r2SCAN+U gives MgNiSiO4 [Imma, #74] a heat of formation of -2.6 eV/atom. r2SCAN gives LaMgSn2 [I-42m, #121] a heat of formation of -0.6 eV/atom. r2SCAN gives La5Pb3C [P63/mcm, #193] a heat of formation of -0.7 eV/atom. r2SCAN0 predicts that NaCl-type SrO has a heat of formation of -3.0 eV/atom. Experiment gives it a formation enthalpy of -141.1 kcal/mol (298 K). r2SCAN predicts that ZrW2 [Fd-3m] has a heat of formation of -0.1 eV/atom. r2SCAN gives Fe31IrPd32 [I4/mmm, #139] a heat of formation of -0.1 eV/atom. r2SCAN+rVV10 predicts that SrCaSn [Pnma] has a heat of formation of -0.8 eV/atom. r2SCANh gives Ag8Hf4NbO4(PO4)7 [P1] a heat of formation of -2.3 eV/atom.